Task: estimate the PBE result for the (11-20) surface of HfMoN2 [P-6m2] (8.8 Å film) (remark: doubtful: it includes the strain energy of another functional's geometry).
Answer: surface energy 2.17 J/m²

Task: estimate the PBE result for Sn2Pb3Si3 [Pm, monoclinic].
Answer: energy of mixing from SnSi3 and SnPb3 in the R3m structure 135.2 meV/atom